{"formula": "ilmenite-type MnNiO3", "case": "(11-20)-plane biaxial strain: -0.8%", "xc": "MACE-MPA-0+D3(BJ) (machine-learned potential)", "V/N [Å³/atom]": 9.8}
{"formula": "monoclinic ordered SnSe0.5Te1.5", "sg": "Pm, monoclinic", "xc": "DFT (PBEsol)", "V/N [Å³/atom]": 29.9}